Compound & Symmetry & Method & Lowest zone-centre optic mode frequency (negative when imaginary) [cm^-1] \\
\hline
tetragonal Na$_{2}$FrAsS$_{4}$ & I-42m, no. 121 & DFT (PBEsol) & 40.80 \\